At the HSE level, Sr2ScGaS5 (Cmc21) shows a calculated bandgap of 2.93 eV.
At the r²SCAN level, La3Cu2Au (P-3m1) shows a ρλ figure of merit along the worst transport axis of 12.0 ×10⁻¹⁶ Ω m².
At the r²SCAN level, TaPd7 (I4/mmm) shows a g(E_F) of 0.33 per eV per atom.
According to r²SCAN+U, LiMnTiO4 (C2/c) has a magnitude of the Mn quadrupole coupling constant of 23.9 MHz, a Mn NQR frequency ν_NQR (highest line) of 6.76 MHz, a titanium electric field gradient (V_zz) of -5.57 ×10²¹ V/m², a Ti quadrupolar asymmetry parameter η_Q of 0.53, a magnitude of the Ti quadrupole coupling constant of 33.2 MHz and a Ti NQR frequency ν_NQR (highest line) of 6.92 MHz.
According to r²SCAN, CaAg5Al2 (Immm) has an elastic tensor component C44 of 16.1 GPa, an elastic tensor component C55 of 38.8 GPa and an elastic tensor component C66 of 24.4 GPa.
According to r²SCAN, Zr5Cu4Al (P4/mmm) has a Zr 4d electron count per atom (filled states) of 3.2, a centroid of the occupied Zr 4d PDOS (E_F = 0) of -1.95 eV, a Cu 3d electron count per atom (filled states) of 9.6, a centroid of the occupied Cu 3d PDOS (E_F = 0) of -3.36 eV, an Al 3p electron count per atom (filled states) of 2.3 and a centroid of the occupied Al 3p PDOS (E_F = 0) of -2.54 eV.
According to r²SCAN, φ-AgIn2 has an elastic tensor component C11 of 85.4 GPa, an elastic tensor component C12 of 52.7 GPa, an elastic tensor component C13 of 46.1 GPa, an elastic tensor component C33 of 86.0 GPa, an elastic tensor component C44 of 11.6 GPa and an elastic tensor component C66 of 18.2 GPa.
At the r²SCAN level, Hg2TcF6 (P-1) shows an average partial charge on mercury by Bader partitioning of 0.81 e, an average partial charge on technetium by Bader partitioning of 2.42 e and an average partial charge on fluorine by Bader partitioning of -0.67 e.
According to r²SCAN, ordered Ba0.5Sr0.5BrF (P4mm) has a mean Ba Bader volume of 23.9 Å3, a mean Sr Bader volume of 18.1 Å3, a mean Br Bader volume of 35.8 Å3 and a mean F Bader volume of 14.3 Å3.
According to r²SCAN, Y2Ni3Si (R-3m) has a heat of formation of -0.55 eV/atom.
At the r²SCAN level, FeIrGa (P-62m) shows a Drude plasma energy ħΩ_p of 3.93 eV, an rms band velocity at the Fermi level of 4.81 ×10⁵ m/s, a λ × ρ_0 of 17.3 ×10⁻¹⁶ Ω m², a minimum plasma frequency of 3.79 eV, a plasma frequency along the direction where it is highest of 4.20 eV and a resistivity × MFP along the best axis of 12.0 ×10⁻¹⁶ Ω m².
According to r²SCAN, TlTa(AsO4)2 (P-3m1) has a calculated bandgap of 3.69 eV.
At the r²SCAN level, Ti2Ni9Sn (P4/mmm) shows a ρλ figure of merit along the worst transport axis of 104 ×10⁻¹⁶ Ω m².
According to r²SCAN, ScIr4B4 (P42/nmc) has a real part of the relative permittivity at 633 nm of 6.5 and an ε_2 at 633 nm of 22.
At the r²SCAN level, Ni2CuAuN (P4/mmm) shows an average partial charge on nickel by Bader partitioning of 0.56 e, an average partial charge on copper by Bader partitioning of 0.62 e, an average partial charge on gold by Bader partitioning of -0.52 e and an average partial charge on nitrogen by Bader partitioning of -1.22 e.
At the HSE level, Pb2CdO2Br2 (C2/m) shows a calculated minimum direct band gap of 3.31 eV, a calculated E_g^SOC of 2.93 eV and a calculated E_g^dir (with SOC) of 3.12 eV.
According to r²SCAN, ScZr4Rh (C2/m) has an average volume per atom of 21.2 Å³ per atom.
According to r²SCAN, NbV3W4 (P4/mmm) has an interband ε_2 at 0.5 eV of 46, an interband ε_2 at 0.75 eV of 31, an interband ε_2 at 1 eV of 26, an interband ε_2 at 1.25 eV of 25, an interband ε_2 at 1.5 eV of 25 and an interband ε_2 at 2 eV of 24.
At the r²SCAN level, FeCo2Sn3 (Pmma) shows a d(log moment)/d(log volume) of 2.18 and a bulk modulus B of 102 GPa.
According to HSE, KCe(NH2)4 (C2/c) has a calculated bandgap of 2.70 eV.
According to r²SCAN+rVV10, BaPdZrSe3 (P21/m) has an interband ε_2 at 3 eV of 7.4 and an interband ε_2 at 5 eV of 8.6.
According to r²SCAN+rVV10, Ni(IO3)2·4H2O (P21/c) has an elastic tensor component C46 of -4.1 GPa.
At the r²SCAN level, Ba3RuO7 (P4/mbm) shows a net magnetic moment μ of 0.00 μB per atom.
At the r²SCAN shifted to the HSE06 gap level, CaSiN2 (calcium silicon nitride) (Pna21) shows an absorption threshold for vertical transitions at α = 1 μm⁻¹ of 5.11 eV, a calculated blueshift of the absorption onset from the bandgap of 0.30 eV, an absorption threshold for vertical transitions at α = 10 μm⁻¹ of 5.41 eV, a direct-transition absorption coefficient α(589 nm) of 0.00 per μm and a limiting efficiency of a 0.5-micrometre-thick solar cell based on the direct absorption spectrum of 0.0 %.